* orthorhombic Al<sub>2</sub>In<sub>2</sub>Sb<sub>3</sub>N (Cmm2, #35): MS2 (remark: doubtful: it includes the strain energy of another functional's geometry) ΔH<sub>mix</sub> relative to In<sub>4</sub>Sb<sub>3</sub>N (P-43m) and Al<sub>4</sub>Sb<sub>3</sub>N (P-43m) -19.80 meV per atom
* rhombohedral AlIn<sub>3</sub>Sb<sub>3</sub>N (R3m, #160): DFT-LDA ΔH<sub>mix</sub> relative to In<sub>4</sub>Sb<sub>3</sub>N (P-43m) and Al<sub>4</sub>Sb<sub>3</sub>N (P-43m) -20.64 meV per atom